First-principles data

CaMg2Zn9 (R-3m, No. 166); r²SCAN; critical temperature Tc (Coulomb pseudopotential μ* = 0.10): 0.33 K; critical temperature Tc (Coulomb pseudopotential μ* = 0.16): 0.00 K